First-principles data

Within DFT (r2SCAN), Y substituting for Al at the (10-14) twin boundary in corundum Al2O3 (most stable site, charge 0, one solute atom per 0.67 nm²) is found to have a d_min(Y-O) at the Y solute of 2.13 angstrom, a d_min(Y-Al) at the Y solute of 2.86 angstrom, a Bader charge of the Y solute of 2.20 e and a Voronoi volume of the Y solute of 10.6 Å3.